{"formula": "Ca2LaAu2 (100)", "sg": "P4/mbm, #127", "case": "11.8 Å thin film", "xc": "r²SCAN+SOC", "remark": "doubtful: it includes the strain energy of another functional's geometry", "surface energy [J m-2]": 0.86}
{"formula": "LaPt2ZnSi (100)", "sg": "P4/nmm, #129", "case": "4.2 Å thin film", "xc": "PET-MAD-S 1.6 (machine-learned potential)", "surface energy [J m-2]": 1.19}
{"formula": "NbPt2 (110)", "sg": "Immm, #71", "case": "6.8 Å thin film", "xc": "DFT (r2SCAN)", "surface energy [J m-2]": 1.90}
{"formula": "Rb2NaCrF6 (110)", "sg": "Fm-3m, #225", "case": "5.9 Å thin film", "xc": "DFT (r2SCAN)", "surface energy [J m-2]": 0.53}
{"formula": "Ti2RuNiSb2 (110)", "sg": "I-42d, #122", "case": "8.5 Å thin film", "xc": "DFT (r2SCAN)", "surface energy [J m-2]": 1.70}
{"formula": "Ni2CuAl2 (11-20)", "sg": "R3m, #160", "case": "6.7 Å thin film", "xc": "DFT (r2SCAN)", "surface energy [J m-2]": 1.74}
{"formula": "Nb2PdSi2 (100)", "sg": "P4/mbm, #127", "case": "12.8 Å thin film", "xc": "vdW-DF2", "remark": "doubtful: it includes the strain energy of another functional's geometry", "surface energy [J m-2]": 1.81}
{"formula": "Nb2Fe (100)", "sg": "I4/mmm, #139", "case": "7.8 Å thin film", "xc": "vdW-DF-C09", "remark": "doubtful: it includes the strain energy of another functional's geometry", "surface energy [J m-2]": 3.09}
{"formula": "Si3CGe2", "sg": "P3m1", "case": "(11-20) surface, 3.6 Å film", "xc": "DFT (LDA)", "remark": "doubtful: it includes the strain energy of another functional's geometry", "surface energy [J m-2]": 0.67}
{"formula": "LaYZn2In2 (11-20)", "sg": "P-3m1, #164", "case": "4.6 Å thin film", "xc": "r²SCAN+rVV10+SOC", "remark": "doubtful: it includes the strain energy of another functional's geometry", "surface energy [J m-2]": 1.28}
{"formula": "Ta4Ir5Zn", "sg": "P4/mmm", "case": "(110) surface, 8.1 Å film", "xc": "optPBE-vdW", "remark": "doubtful: it includes the strain energy of another functional's geometry", "surface energy [J m-2]": 2.66}
{"formula": "Sr2NbN3 (001)", "sg": "C2/c, #15", "case": "6.2 Å thin film", "xc": "DFT-PBEsol", "surface energy [J m-2]": 0.93}